Simulation summary

crystal, space group, case, method, remark, result
InGaZnO4, "P2/m, monoclinic", "Hf at the In position next to a Zn vacancy (Hf_In–V_Zn), Ga and Zn ordered in rows, charge 0, spin 1/2, on the In site with 6 O at a mean 2.19 Å, about C1 symmetry, nucleus: Zn with 4 O at 1.97 to 1.99 Å, 1.99 Å from the atom with the most spin", PBEsol on HSE06 geometries, this charge is never the stable one, quadrupole coupling eQVzz/h of ⁶⁷Zn 8.05 MHz; net spin on the atom (in its Voronoi cell) 0.008 electrons
Si–Si cleavage step involving two HF molecules in aqueous silicon etching (cluster model SiH2(SiH3)-SiH3), -, "3 additional explicit water molecules, 1 M preassociated etchant, direct pathway without adduct formation", PBE0-D3(BJ)/SMD//B3LYP-D4, this method missed its lab check, "Gibbs energy barrier at 25 °C (largest rise from the reactants or any minimum reached first) 126.0 kJ/mol; log10 of the Eyring rate per bond in s⁻¹ (25 °C, 1 mol/L of preassociated etchant) -9.3"